thorium hafnium carbide ThHf7C8 [Fm-3m] | LDA | atomic volume: 12.8 A^3/atom